First-principles data

[r2SCAN] tetragonal Ti2Ni2GaBi [I-42d], temperature: 300 K: frequency below which heat is carried in 100 nm grains (50%) = 70 cm-1, frequency below which heat is carried in 100 nm grains (90%) = 144 cm-1
[r2SCAN+rVV10] YPSe2S2 [P-1], at 600 K: frequency below which heat is carried in 100 nm grains (50%) = 36 cm-1, frequency below which heat is carried in 100 nm grains (90%) = 109 cm-1
[r2SCAN] 4H-ZnSe [P63mc], at 300 K: frequency below which heat is carried in 100 nm grains (50%) = 68 cm-1, frequency below which heat is carried in 100 nm grains (90%) = 130 cm-1
[r2SCAN] orthorhombic CsPd2F5 [Imma], temperature: 300 K: frequency below which heat is carried in 100 nm grains (50%) = 52 cm-1, frequency below which heat is carried in 100 nm grains (90%) = 273 cm-1
[r2SCAN] monoclinic KYSiS4 [P21], temperature: 300 K: frequency below which heat is carried in 100 nm grains (50%) = 46 cm-1, frequency below which heat is carried in 100 nm grains (90%) = 182 cm-1
[r2SCAN] monoclinic Sr2GaTaO6 (strontium gallium tantalate) [C2/m], temperature: 300 K: frequency below which heat is carried in 100 nm grains (50%) = 144 cm-1, frequency below which heat is carried in 100 nm grains (90%) = 354 cm-1
[r2SCAN+rVV10] orthorhombic TaNiS5 [Cmcm], temperature: 600 K: frequency below which heat is carried in 100 nm grains (50%) = 76 cm-1, frequency below which heat is carried in 100 nm grains (90%) = 180 cm-1
[r2SCAN] trigonal Ag2ScInO4 [P-3m1], temperature: 300 K: frequency below which heat is carried in 100 nm grains (50%) = 113 cm-1, frequency below which heat is carried in 100 nm grains (90%) = 276 cm-1